Simulation summary

DFT (PBEsol) run on In4GeP2S (I-42m, #121) finished: bulk modulus = 58 GPa
PET-OMAD-S (machine-learned potential) run on Ga5N2PAs2 (R3m, #160) finished: bulk modulus = 91 GPa
r²SCAN+rVV10 run on Pt2Te2ClF3 (P1, #1) finished: bulk modulus = 29 GPa
PET-OMAD-S (machine-learned potential) run on InGa3NAs3 (Cm, #8) finished: bulk modulus = 72 GPa
optB88-vdW run on copper(I) dicyanamide (Cmcm, #63) finished: bulk modulus = 21 GPa
r2SCAN meta-GGA run on V2WIn (P4/mmm, #123) finished: bulk modulus = 167 GPa
rVV10 run on MgZn2Cl6 (C2/m, #12) finished: bulk modulus = 27 GPa
SevenNet-0 (machine-learned potential) run on Hf2Nb3N4 (P-3m1) finished: bulk modulus = 242 GPa
DFT (PBEsol) run on BaPtWO6 (P312, #149) finished: bulk modulus = 97 GPa
PET-OMat-S (machine-learned potential) run on Ti3TaRu4 (P4/mmm, #123) finished: bulk modulus = 215 GPa
MACE-MPA-0 (machine-learned potential) run on V6PdSb (Pm-3) finished: bulk modulus = 139 GPa
HSE06 hybrid DFT run on Ir2CoNiGe8 (I4/mmm) finished: bulk modulus = 148 GPa
DFT (PBEsol) run on In6AsP3Sb2 (P1, #1) finished: bulk modulus = 55 GPa
SevenNet-0 (machine-learned potential) run on AlSn3C3N (Pm, #6) finished: bulk modulus = 153 GPa
PET-OMAD-S (machine-learned potential) run on Mg2Hg2SeS3 (Pm) finished: bulk modulus = 54 GPa
BEEF-vdW run on sodium zinc antimonide (F-43m, #216) finished: bulk modulus = 31 GPa
DFT (PBEsol) run on BaMo2O4 (Cmcm, #63) finished: bulk modulus = 203 GPa
DFT (PBEsol) run on TaV2Ge6 (C222, #21) finished: bulk modulus = 155 GPa
DFT (PBEsol) run on Sr2Mg2Ag2Si3Ge (C2, #5) finished: bulk modulus = 66 GPa
PET-OMAD-S (machine-learned potential) run on Ag4InSn3Sb4 (Pm, #6) finished: bulk modulus = 69 GPa
DFT (PBEsol) run on Ti3NbRu (R3m) finished: bulk modulus = 161 GPa
HSE06 hybrid DFT run on MgPd3Au2 (P-3m1) finished: bulk modulus = 139 GPa
MACE-MPA-0 (machine-learned potential) run on ScZrRuRh (P4mm, #99) finished: bulk modulus = 153 GPa
DFT (PBEsol) run on Ta2Nb3VC6 (P3m1, #156) finished: bulk modulus = 326 GPa
r2SCAN meta-GGA run on Ba2Sc2P2O (I4/mmm) finished: bulk modulus = 36 GPa
PET-MAD-S 1.6 (machine-learned potential) run on NaAgSe (P63/mmc, #194) finished: bulk modulus = 34 GPa
DFT (PBEsol) run on Pb2Ge2SeTe3 (R-3m, #166) finished: bulk modulus = 51 GPa
DFT (PBEsol) run on Cd5S3Te2 (Imm2) finished: bulk modulus = 51 GPa
HSE06 hybrid DFT run on LaYCu2Ga6 (Amm2, #38) finished: bulk modulus = 85 GPa
PET-OMat-S (machine-learned potential) run on Pt4AlGa3Ge4 (P-43m, #215) finished: bulk modulus = 113 GPa
rVV10 run on CaBa2Br6 (R-3m, #166) finished: bulk modulus = 17 GPa
PET-MAD-S 1.6 (machine-learned potential) run on FrScSe2 (P63/mmc, #194) finished: bulk modulus = 40 GPa